Computed values

When a cluster of 6 Ti atoms on a MoTe2 monolayer (lowest-energy structure found, unreacted with the surface) is calculated with HSE06+D3(BJ)//r2SCAN+rVV10 (remark: the same calculation in r2SCAN+rVV10 missed its lab check; rests on an intact structure that is metastable against reacting with the surface; the program warned about an electronic state), the reaction energy for dissociation into adsorbed fragments of 4 and 2 atoms is 2.28 eV.